First-principles data

Within HSE06 hybrid DFT, MgPb2S2Se (Imm2) (+1% biaxial strain in the (100) plane) is found to have a calculated electronic band gap of 1.23 eV.